Calculated properties

Within DFT-r2SCAN, the (001) surface of Ba2P2TeO9 (space group P-1) (ending in Te over O) is found to have a γ_surf of 0.55 J/m².

Within DFT-r2SCAN, the monoclinic Ba2Bi2O5(011) surface (space group P21/c) (Bi-terminated, with O beneath) is found to have a γ_surf of 0.51 J/m².

Within DFT-r2SCAN, the monoclinic B4BaBi2O10(10-2) surface (space group P21/c) (O-terminated, with B beneath) is found to have a γ_surf of 0.66 J/m².

Within r2SCAN+rVV10, the monoclinic Cl6K2Ru(11-1) surface (space group C2/m) (KCl2-terminated, with Cl beneath) is found to have a γ_surf of 0.18 J/m².

Within DFT-r2SCAN, the hexagonal IrRu3Y2(0001) surface (space group P63/mmc) (terminated by a half-occupied layer of Ir, with Y beneath) is found to have a γ_surf of 2.07 J/m².

the tetragonal CaCu2Si2(001) surface (space group I4/mmm) (terminated by a half-occupied layer of Ca, with Si beneath) was studied in DFT-r2SCAN, where its γ_surf equals 1.62 J/m².

The (101) surface plane of zavaritskite (BiFO) (space group P4/nmm) (Bi-terminated, with O beneath) was studied in DFT-r2SCAN, where its γ_surf equals 0.62 J/m².

the triclinic ordered SnSe1.5S0.5(10-1) surface (space group P-1) (terminated by 2 Se (out of Sn2Se3), with Sn2Se (out of Sn2Se3) and S beneath) was studied in r2SCAN+rVV10, where its γ_surf equals 0.36 J/m².

Within DFT-r2SCAN, the monoclinic FeZr3(001) surface (space group C2/m) (Zr-terminated, with Fe beneath) is found to have a γ_surf of 1.76 J/m².

The (131) surface of MgAu2 (space group Cmcm) (ending in MgAu2 over MgAu2) was studied in DFT-r2SCAN, where its γ_surf equals 0.91 J/m².

Within DFT-r2SCAN, the (001) surface of GdNiIn2 (space group Cmcm) (ending in In over GdNi) is found to have a γ_surf of 1.35 J/m².

the orthorhombic BaNiS3Zr(130) surface (space group Cmcm) (Ni-terminated, with Ba beneath) was studied in DFT-r2SCAN, where its γ_surf equals 0.46 J/m².

Within DFT-r2SCAN, the (100) surface plane of natrolite (Na2Al2Si3O10·2H2O) (terminated by a half-occupied layer of O, with SiOH, a half-occupied layer of O and O beneath) is found to have a γ_surf of 1.09 J/m².

the LN-type O3TiZn(11-20) surface (terminated by a half-occupied layer of O, with a half-occupied layer of O and O beneath) was studied in DFT-r2SCAN, where its γ_surf equals 1.36 J/m².

Within DFT-r2SCAN, the tetragonal SbZr2(110) surface (space group I4/mmm) (terminated by a half-occupied layer of Zr, with ZrSb beneath) is found to have a γ_surf of 1.38 J/m².

Within DFT-r2SCAN, the β-LaS2(100) surface (S-terminated, with LaS beneath) is found to have a γ_surf of 0.75 J/m².

the orthorhombic BFeMnO4(010) surface (space group Pnma) (terminated by a half-occupied layer of BFeMnO4, with BFeMnO4 beneath) was studied in r2SCAN+U, where its γ_surf equals 0.91 J/m².

Within r2SCAN+rVV10, the (110) surface of CdBeTe2 (space group Pmc21) (ending in CdBeTe over Te) is found to have a γ_surf of 0.36 J/m².

Within r2SCAN+rVV10, the cubic ordered Hg0.125Cd0.875Te(100) surface (space group F-43m) (terminated by a half-occupied layer of Cd, with 4 Te beneath) is found to have a γ_surf of 0.45 J/m².

Within r2SCAN+rVV10, the monoclinic C2H10CdCl4N2(001) surface (space group P21/c) (HCl-terminated, with H beneath) is found to have a γ_surf of 0.28 J/m².

Within DFT-r2SCAN, the (102) surface of NaLaTiO4 (space group P4/nmm) (ending in Na over O) is found to have a γ_surf of 1.15 J/m².

Within DFT-r2SCAN, the tetragonal Au2LaSi2(001) surface (space group I4/mmm) (terminated by a half-occupied layer of La, with Si beneath) is found to have a γ_surf of 1.47 J/m².

Within DFT-r2SCAN, the rhombohedral BMg(10-11) surface (space group R-3m) (Mg-terminated, with B beneath) is found to have a γ_surf of 1.57 J/m².

the monoclinic IrO5Y(001) surface (space group C2/c) (terminated by a half-occupied layer of YO, with O beneath) was studied in DFT-r2SCAN, where its γ_surf equals 0.89 J/m².

Within DFT-r2SCAN, the (01-12) surface of SrCu2GeS4 (space group P3221) (ending in S over CuS) is found to have a γ_surf of 0.57 J/m².

The (101) surface of SrCo2Ge2 (space group I4/mmm) (ending in Ge over Co) was studied in DFT-r2SCAN, where its γ_surf equals 1.29 J/m².

The (101) surface of YRh4Si2 (space group Pnma) (ending in Si over Rh) was studied in DFT-r2SCAN, where its γ_surf equals 1.95 J/m².

In the lab, HfC (phase not stated) shows a mean surface energy of 2.13 J/m² (1723 K, multiphase equilibrium). The (110) surface of rock-salt HfC (space group Fm-3m) (ending in HfC over HfC) was studied in DFT-r2SCAN, where its γ_surf equals 3.85 J/m².

Within r2SCAN+rVV10, the orthorhombic Rb2Se3(110) surface (space group Cmc21) (Rb-terminated, with Se and Se beneath) is found to have a γ_surf of 0.27 J/m².

Within DFT-r2SCAN, the tetragonal BClCuH4O4(001) surface (space group P4/n) (Cl-terminated, with 4 H beneath) is found to have a γ_surf of 0.10 J/m².

the monoclinic C8H8Cu2N8(011) surface (space group P21/c) (N-terminated, with N2H beneath) was studied in r2SCAN+rVV10, where its γ_surf equals 0.50 J/m².

Within r2SCAN+rVV10, the monoclinic BaCaS4Si(10-1) surface (space group P21/m) (Ca-terminated, with 3 S beneath) is found to have a γ_surf of 0.41 J/m².